Simulation summary

Zr<sub>2</sub>SSe<sub>2</sub>Te (P3m1); rVV10 (remark: without LO-TO splitting); highest optical phonon frequency at Γ 289 cm⁻¹